Simulation summary

Task: estimate the DFT (PBEsol) result for Bi replacing Mo (Bi_Mo) (next to 4 S and 2 Se) in a sheet of MoSSe (with 8.33% bismuth).
Answer: conduction band minimum below the vacuum level 5.3 eV

Task: estimate the DFT (PBEsol) result for a 2D sheet of Cr₄SO₃Br₄ (remark: doubtful).
Answer: conduction band minimum below the vacuum level 5.1 eV

Q: What does revTPSS give for chalcopyrite LiInSe₂ (110) (t_film = 8.4 Å)?
A: The conduction band minimum below the vacuum level is 4.0 eV.

Q: What does r2SCAN+D3(BJ) give for a 2D sheet of monoclinic InBr₃ (C2/m) (thickness of 2 layers)?
A: The conduction band minimum below the vacuum level is 4.2 eV.

Q: What does r2SCAN meta-GGA give for tetragonal ordered K₀.₄Na₀.₆Cl (100) (I4/mmm) (t_film = 6.3 Å)?
A: The conduction band minimum below the vacuum level is 1.3 eV.

Task: estimate the DFT (PBE) result for trigonal InBP₂ (112̄0) (P3m1) (t_film = 7.2 Å).
Answer: conduction band minimum below the vacuum level 4.2 eV

Q: What does DFT (PBE) give for orthorhombic SnPtSe₄ (110) (Imma) (t_film = 10.9 Å)?
A: The conduction band minimum below the vacuum level is 5.1 eV.

Task: estimate the DFT (PBE) result for rhombohedral ordered In₀.₈Ga₀.₂As₀.₄Sb₀.₆ (112̄0) (R3m) (t_film = 4.4 Å).
Answer: conduction band minimum below the vacuum level 3.5 eV

Task: estimate the optB88-vdW result for a (001) film of BaCl2 (about 9 Å thick).
Answer: conduction band minimum below the vacuum level 1.9 eV

Task: estimate the HSE06 hybrid DFT result for the (10-10) surface of w-BN (P63mc) (6.6 Å film).
Answer: conduction band minimum below the vacuum level 0.9 eV
In the lab, BN (cubic, F-43m) shows an electron affinity of -0.3 eV.

Task: estimate the rSCAN result for the (11-20) surface of CuGaTe2 (R-3m) (4.0 Å film).
Answer: conduction band minimum below the vacuum level 3.9 eV

Task: estimate the DFT (PBEsol) result for the (100) surface of orthorhombic LaInO3 (Pnma) (11.9 Å film).
Answer: conduction band minimum below the vacuum level 3.5 eV

Task: estimate the DFT (PBEsol) result for tetragonal ThOSe (100) (P4/nmm) (t_film = 4.0 Å).
Answer: conduction band minimum below the vacuum level 3.3 eV

Q: What does DFT (PBEsol) give for the (11-20) surface of CdHgTe2 (P3m1) (6.9 Å film)?
A: The conduction band minimum below the vacuum level is 3.9 eV.

Task: estimate the SCAN result for a 2D sheet of ordered In₀.₅Ga₀.₅S (remark: doubtful).
Answer: conduction band minimum below the vacuum level 4.6 eV

Q: What does PBE0@PBE give for a sheet of SbOBr?
A: The conduction band minimum below the vacuum level is 4.4 eV.

Task: estimate the optB86b-vdW result for a sheet of Tl2O (R-3m) (4 layers).
Answer: conduction band minimum below the vacuum level 4.0 eV

Task: estimate the DFT (PBE) result for tetragonal MgTa₂O₆ (001) (P4₂/mnm) (t_film = 13.8 Å).
Answer: conduction band minimum below the vacuum level 4.6 eV

Task: estimate the DFT (PBEsol) result for triclinic CuV₂O₆ (100) (P1̄) (t_film = 13.8 Å).
Answer: conduction band minimum below the vacuum level 6.3 eV

Task: estimate the PBE+D3(BJ) result for a 2D sheet of 2H β-GaSe (thickness 1 layer).
Answer: conduction band minimum below the vacuum level 3.8 eV
Experimentally, GaSe (phase not stated) has an electron affinity of 3.35 eV.

Q: What does r2SCAN meta-GGA give for the (010) surface of Ga3Sb2P (Imm2) (18.7 Å film)?
A: The conduction band minimum below the vacuum level is 4.2 eV.

Task: estimate the PBE+D3(BJ) result for a sheet of AlNbN2Br2 (Pm) (2 layers).
Answer: conduction band minimum below the vacuum level 4.4 eV

Q: What does DFT (PBEsol) give for orthorhombic TiSnS₄ (110) (Imma) (t_film = 12.5 Å)?
A: The conduction band minimum below the vacuum level is 5.6 eV.

Task: estimate the PBE+U result for tetragonal ordered Hf₀.₅Ti₀.₅O₂ (100) (I4̄m2) (t_film = 3.9 Å).
Answer: conduction band minimum below the vacuum level 3.4 eV